[PBEsol at r2SCAN's lattice] HfZrO4 in Pc, Y replacing Zr complexed with H at an interstitial site, polar orthorhombic phase, Hf and Zr in alternate (001) planes, charge 0, C1 symmetry, local vibrational mode: the highest of 3, mainly a stretch of O-H: harmonic wavenumber = 3372 1/cm
[r2SCAN+rVV10] layered hexagonal (held flat) AlN with Zn on 16.7% of the cation sites and Si on 16.7% of the cation sites, stress-free, one quasi-random Al32Zn8Si8N48 cell: ECN of N = 4.2, average first-shell bond length of N = 1.921 Å
[r2SCAN+rVV10] free-standing slab model of the anatase (I41/amd) TiO2 (112) surface containing 6 cation layers, clean slab (remark: not checked against measurements): average net cation charge from Bader analysis in cation layer 1 from the surface, mean of both surfaces = 2.25 e, average net cation charge from Bader analysis in cation layer 2 from the surface, mean of both surfaces = 2.36 e, average net cation charge from Bader analysis in cation layer 3 from the surface, mean of both surfaces = 2.35 e
[ωB97M(2)//PBE0-D3(BJ)] gas-phase reaction GaEt3 + H2S → GaEt2(SH) + C2H6 (remark: not checked against measurements; the barrier from the reactants' complex may be much higher): enthalpy of activation, ΔH‡, at T = 298 K for a single step, with separated reactants as the zero of enthalpy = 43.6 kJ mol⁻¹
[B2GP-PLYP-D3(BJ)//ωB97X-D3(BJ)] gas-phase ion-pair formation e⁻ + SnMe2I → SnMe2⁺ + I⁻ + e⁻ (remark: not checked against measurements): thermodynamic threshold (T = 0 K) = 6.61 eV
[r2SCAN+rVV10] bare TiN(100), reaction [C4H9S]* + Mo(MeCp)(CO)2(NO) → [C4H9S]Mo(MeCp)(CO)(NO)* + CO (Mo(MeCp)(CO)2(NO) = dicarbonyl(methylcyclopentadienyl)(nitrosyl)molybdenum) at a full inhibitor layer of butanethiol (bound by BuSH → C4H9S* + ½ H2; 5.6 per nm²), less one molecule per cell,, 1.78 nm² cell (remark: an unconfirmed saddle; other bonds change too; the reference layer relaxed to a lower form): d(Mo–S) of the reacting pair at the TS = 2.57 Å, d(Mo–C) of the reacting pair at the TS = 2.28 Å
[PBE0-D3(BJ)] gaseous Sc(N(CH3)2)3: d(Sc-N), central atom to ligand = 2.004 Å, central-atom Sc partial charge, IAO scheme = 1.33 e, net Bader charge on the Sc center = 1.96 e
[r2SCAN+rVV10] amorphous Si28B24N54C8H10 cell representing SiBCN with 8 at.% H, reaction B-C + NH3 → B-NH2 + H-C of one molecule with one B-C bond, at one 1.64 Å bond picked for a low transition state and for a low product, with the attacked B bonded to 1 N and 2 C, and the leaving C to 2 B and 2 Si at angles of 91°, 117° and 121° to the bond (remark: barely checked against measurements; the glass is a bond-switching model; this glass's gap and easiest reactions may be those of defects; probably about 0.2 eV too low, to judge by coupled cluster on molecules): TS energy (relative to the isolated molecule and bare glass) = -0.25 eV, barrier height from the molecule's lowest-energy configuration adjacent to the bond = 1.08 eV
[LAK ΔSCF on r2SCAN geometries] glassy InGaZnO4, Ga atom (neighbours O at 1.87, 1.89, 2.05 and 2.12 Å; H at 1.56 Å; nearest metal Zn at 2.89 Å; 1.56 Å from the defect) at an O vacancy holding one H (charge -1; as H on metal; the missing O was bonded to 1 In and 3 Ga; nearest metals Ga at 2.0 Å, Ga at 2.2 Å, Ga at 2.5 Å, In at 2.5 Å and In at 2.9 Å) (remark: not checked against measurements; a learned potential made the glass; metals trap two of the electrons, and in HSE06 such forms are almost never as stable as charge +1; without the cell's charged background, about 0.2 eV higher per unit of positive charge): core-electron binding energy shift ΔCEBE of Ga 2p from the Ga mean in the defect-free film = -0.35 eV
[DFT-r2SCAN] α-Si3N4, C replacing N, at the 2a Wyckoff position with 3 Si nearest neighbours, average distance 1.73 Å: carbon Bader net charge at a total defect charge of +1 = -1.87 e, carbon Bader net charge at a total defect charge of 0 = -2.37 e, carbon Bader net charge at a total defect charge of -1 = -2.93 e
[r2SCAN+rVV10] HCOOH adsorbed on the Ir(111)(2×2)-O surface with O in fcc hollows at 1/4 ML, adsorbed as the whole molecule, 0.98 per square nanometre: energy cost of deforming the surface to its adsorbed geometry = 0.09 eV, adsorbate distortion energy = 0.21 eV, interaction energy between the distorted adsorbate and distorted surface = -1.43 eV, non-local dispersion part of the adsorption energy = -0.29 eV, ΔZPVE upon adsorption = 0.04 eV, highest harmonic wavenumber of the adsorbate = 3088 1/cm
[optB88-vdW//rev-vdW-DF2] loss of one N atom from adsorbed CH3N to the surface, forming CH3* and N*, on Al-terminated Al3Ta(110) (remark: not checked against measurements): reaction energy relative to isolated adsorbed species, without coadsorbate interactions = 0.25 eV
[r2SCAN-D4//ωB97X-D3(BJ)] gaseous CoMe(CO)2, name: dicarbonyl(methyl)cobalt (remark: the singlet is spin-contaminated, so the true gap may differ much): electronic energy difference (singlet minus triplet) = 0.21 eV
[HSE06 (relaxed in HSE06)] nitrogen incorporated in place of oxygen in an amorphous oxide of In, Ga and Zn in the atomic ratio 4:1:1, fourfold O site in the pristine host, with Zn at 2.02 Å and In at 2.16, 2.16 and 2.39 Å (remark: a learned potential made the glass; not checked against measurements, and a related check on crystals missed; one site in one model): reaction energy ΔE for V_O (charge 0) + ½N2 → filled site (charge -1) with E_F at the conduction band minimum (negative if favourable) = 0.60 eV, reaction energy ΔE for V_O (charge +2) + ½N2 → filled site (charge -1) with E_F at the conduction band minimum (negative if favourable) = 0.94 eV
[ωB97M-V/SMD//B3LYP-D4] NH2O⁻-mediated Si–N bond breaking in the SiF3-N(SiH3)2 cluster model of silicon nitride in water, 3 additional explicit water molecules, 1 M etchant, associative mechanism (remark: this method missed its lab check; rough, as its top isn't a saddle; ωB97M-V's Si-N barriers are far below those from measured etch rates): electronic part (gas phase) of the Gibbs activation barrier at 25 °C = 871.7 kJ mol⁻¹, continuum solvation component of the Gibbs free energy barrier at 25 °C = -629.8 kJ mol⁻¹, ΔZPE term of the free-energy barrier ΔG‡ at 25 °C = -3.4 kJ mol⁻¹, thermal contribution to the activation enthalpy (excluding zero-point energy) at 25 °C = 12.4 kJ mol⁻¹, entropic contribution (−TΔS‡) to the Gibbs free energy of activation at 25 °C = 22.9 kJ mol⁻¹
[optB88-vdW//rev-vdW-DF2] Zn(Me-amd) adsorbed on Ni(111), Me-amd: N,N'-dimethylacetamidinate (remark: the same calculation in rev-vdW-DF2 missed its lab check; some starts fell apart, so it may be short-lived): formation energy (reference phases: Zn(s), CH4(g), NH3(g), H2(g)) = 2.98 eV
[ωB97X-D3(BJ)] gaseous Pt(CH2)(CH3)(CO)2: electric dipole magnitude = 1.41 D
[r2SCAN + T-matrix and Boltzmann transport] zinc-blende BP in F-43m, interstitial Al, charge +3, no free-carrier scattering, 1e20 defects/cm³ (remark: this method missed its lab check on dopants that give free carriers): mean phonon-defect scattering rate τ⁻¹ at 1.5 THz from the force-constant perturbation V_K alone = 0.017 ns⁻¹, mean phonon-defect scattering rate τ⁻¹ at 2 THz from the force-constant perturbation V_K alone = 0.054 ns⁻¹, mean phonon-defect scattering rate τ⁻¹ at 3 THz from the force-constant perturbation V_K alone = 0.29 ns⁻¹, mean phonon-defect scattering rate τ⁻¹ at 4 THz from the force-constant perturbation V_K alone = 1.1 ns⁻¹, mean phonon-defect scattering rate τ⁻¹ at 6 THz from the force-constant perturbation V_K alone = 8.9 ns⁻¹, mean phonon-defect scattering rate τ⁻¹ at 8 THz from the force-constant perturbation V_K alone = 59 ns⁻¹
[r2SCAN+rVV10] perovskite SrTiO3 supercell of 8 formula units with 1 Sr replaced by Bi and another 1 by Li, lowest in energy of the arrangements tried, relaxed to σ_ij = 0, P4mm space group (remark: not checked against measurements): oxygen character of the valence-band-edge states = 0.99, Ti contribution to the conduction band minimum = 0.96
[HSE06 on r2SCAN+rVV10 geometries] Gd,Ta co-doped antipolar orthorhombic Pbca ZrO2 with 6.25% Gd and 6.25% Ta on the cation sites, zero external stress, random alloy modelled by one Zr28Gd2Ta2O64 SQS (remark: not checked against measurements; 4f levels left out): calculated energy band gap (counting any defect levels) = 5.23 eV
[DFT-r2SCAN] a-In–Ga–Zn–O with cation ratio In:Ga:Zn = 1:3:6, O atom (bonded to 1 In, 1 Ga and 1 Zn; 2.90 Å from the defect) at interstitial H (charge -1; as H on metal; nearest metals Ga at 1.6 Å, Zn at 1.9 Å, Ga at 2.5 Å, Zn at 3.2 Å and Zn at 3.5 Å) (remark: such values missed their lab check; a learned potential made the glass; usually not the lowest form at this charge): electric quadrupole coupling constant C_Q of the O-17 nucleus = 4.36 MHz, asymmetry parameter of the nuclear quadrupole interaction = 0.56
[TASK on r2SCAN geometries] heavily doped SiGe (F-43m) with 3.12% substitution of Ge by Sn ([Sn] = 7.3×10²⁰ cm⁻³), chemically ordered alloy, periodic neutral impurities, r2SCAN lattice of the undoped host, spin-orbit coupling neglected (remark: not checked against measurements): electron–dopant scattering potential (rms matrix element × cell volume) for states 0.57 Å⁻¹ apart and 0.04 eV from the band edge = 14 eV Å³
[DFT-PBEsol] Al2Ca in Fd-3m, antisite disorder, long-range order parameter 0.01, where 1 is ordered and 0 random (remark: the lattice partly rebuilt itself on relaxing; a cell changed shape, which a film might not allow): typical nearest-neighbor distance d(Ca–Ca) = 3.50 Å, typical interatomic distance from calcium to the closest aluminum atom = 3.06 Å, typical nearest-neighbor distance d(Al–Al) = 2.66 Å
[r2SCAN on r2SCAN+rVV10 geometries] hydrogenated amorphous silicon carbide (SiC:H) with 42% H (modelled as Si40C44H60), reaction Si-CH3 + H2O → Si-OH + CH4 of one molecule with one Si-CH3 bond, lowest found in a search over such bonds (remark: barely checked against measurements; the glass is a bond-switching model; probably about 0.2 eV too low, to judge by coupled cluster on molecules): TS energy (relative to the isolated molecule and bare glass) = 1.77 eV